[r2SCAN+rVV10] bare Ta(110), Cl atom (bonded to 3 Ta of the surface; one of 2 alike) of reacted Cl2 (split into 2 × Cl (on Ta)), coverage 0.81 per nm² (remark: other products may be lower): shortest adsorbate–surface Cl–Ta distance = 2.55 Å, length of the longest bond from chlorine to surface tantalum = 2.65 Å, z − z(top heavy atom of the adsorbate-free surface) = 1.9 Å